First-principles data

Calculations on a surface Mo atom (bonded to 10 Mo, and to O and Si of the adsorbate; 0.2 Å above the adsorbate-free surface's top heavy atom) beside reacted Si(nPr)(OMe)3 (split into C5H13O2Si (on Mo) and CH3O (on Mo)) on bare Mo(110) (coverage 0.65 per nm²) with RPBE ΔSCF on r2SCAN+rVV10 geometries (remark: its lab check passed, but had no case like this; other products may be lower) yield a Mo 3d5/2 BE (vs. E$_{F}$, one-point calibration to experiment) of 227.82 eV and a ΔBE(Mo 3d5/2) vs. the substrate peak of -0.07 eV.